Formula & Case & Functional & Remark & Initial-state component of the Br 3d5/2 binding-energy shift with respect to Br bonded to one other Br in the free Br$_2$ molecule [eV] \\
\hline
hydroxylated monoclinic HfO$_2$(-111) surface (2.3 terminal OH/nm², 2.3 bridging OH/nm²) & Br atom (bonded to Br, and to Hf of the surface) of intact adsorbed Br2, θ = 0.76 nm⁻² & r²SCAN ΔSCF on r²SCAN+rVV10 geometries & not checked against measurements & -0.16 \\